[RPBE//rev-vdW-DF2] atomic O on Mo(321) pre-covered by ethylbenzene at 1.2 molecules/nm², 1.67 nm² cell, PhEt: ethylbenzene (remark: the same calculation in rev-vdW-DF2 missed its lab check on clean surfaces): formation energy (against H2O(g) and H2(g)) = -1.64 eV
[optB88-vdW//rev-vdW-DF2] Ti(CH3CH(CH2)O)(CH3CH(CH3)O)3 adsorbed on Si/Ti-terminated C54-TiSi2(131) (axes a < b < c) (remark: the same calculation in rev-vdW-DF2 missed its lab check): formation energy (against Ti(s), CH4(g), H2O(g) and H2(g)) = 0.29 eV
[DFT (r2SCAN)] an O vacancy near the interface of orthorhombic Hf0.5Zr0.5O2(100) on amorphous Al2O3, 0.7 Å into the amorphous Al2O3 from interface 1, at a site bonded to 2 Al + 1 Hf, Fermi level at the VBM of orthorhombic Hf0.5Zr0.5O2, against O2 molecules (remark: one site in one model; a lower structure may be missing; not checked against measurements): formation energy (charge +2) = -0.90 eV
[hybrid DFT (HSE06)] Ga_As defect near the interface between Al2O3 and As-terminated GaAs(001), 3.4 Å into the GaAs from interface 2, the lower As-terminated (001) face of GaAs against Al2O3, at a site bonded to 4 Ga, Fermi level at the VBM of GaAs, against α-Ga and grey As (remark: one site in one model; a hybrid's energy for a metal is a doubtful reference; not checked against measurements): formation energy (charge -1) = 2.54 eV, formation energy (charge -2) = 3.36 eV
[RPBE//rev-vdW-DF2] CH3CH2CH2CH2 on Al-terminated Ni2Al3(10-11) (remark: the same calculation in rev-vdW-DF2 missed its lab check): formation energy (against CH4(g) and H2(g)) = 2.72 eV
[HISS] interstitial H near the interface of SiO2 on relaxed Si0.25Ge0.75(001), 2.8 Å into the amorphous SiO2 from interface 2, bonded to 1 Ge at charge +1, bonded to 1 H at charge -1, Fermi level at the VBM of Si0.25Ge0.75, against H2 molecules (remark: one site in one model; its depth differs with its charge; not checked against measurements): formation energy (charge +1) = 0.57 eV
[optB88-vdW//rev-vdW-DF2] CH3CH(CH3)NCHCHNC(CH3)CH3 adsorbed on Ni/Si-terminated NiSi(010) (axes b < a < c) (remark: the same calculation in rev-vdW-DF2 missed its lab check): formation energy (against CH4(g), NH3(g) and H2(g)) = 5.17 eV
[DFT (r2SCAN)] interstitial O near the SiO2/Si(110) interface, 0.5 Å into the Si from interface 2, bonded to 2 Si at charge 0, Fermi level at the VBM of Si, against O2 molecules (remark: one site in one model; not checked against measurements): formation energy (charge 0) = -3.37 eV
[rev-vdW-DF2] cyclo-CCCH2CH2CHCHCH2CH2 adsorption structure on Ir(100) (remark: this method missed its lab check): formation energy (against CH4(g) and H2(g)) = 5.59 eV
[r2SCAN+rVV10//rev-vdW-DF2] adsorbed NH2NH on Rh(111) with preadsorbed PF3 at 3.0 per nm², 1.01 nm² cell (remark: the same calculation in rev-vdW-DF2 missed its lab check on clean surfaces; the slab's lower magnetic state isn't used): formation energy (against NH3(g) and H2(g)) = 0.29 eV, change in adsorption energy from the clean surface (positive if weaker) = -0.13 eV
[DFT (r2SCAN)] substitutional Ga on the Al site near the interface of Al2O3 on Al0.25Ga0.75N(0001), 0.9 Å into the amorphous Al2O3 from interface 2, the N face, (000-1), of Al0.25Ga0.75N against Al2O3, at a site bonded to 1 N + 3 O, Fermi level at the VBM of Al0.25Ga0.75N, against α-Ga and fcc Al (remark: one site in one model; not checked against measurements): formation energy (charge +1) = 3.51 eV, formation energy (charge 0) = 2.63 eV
[RPBE//rev-vdW-DF2] SiH2I adsorbed on Si-terminated IrSi(011) (axes b < a < c) precovered with 4.4 PF3 per nm², 1.57 nm² cell (remark: the same calculation in rev-vdW-DF2 missed its lab check on clean surfaces; an adsorbed state may be short-lived): formation energy (against SiH4(g), HI(g) and H2(g)) = 0.15 eV, change in adsorption energy from the clean surface (positive if weaker) = 1.90 eV